First-principles data

Ta$_{3}$WMo$_{2}$ [P4/mmm, #123] by OFR2 → theoretical band-gap energy 0.00 eV
Au4SnGeSb2 [Imma] by HSE06 → theoretical band-gap energy 0.00 eV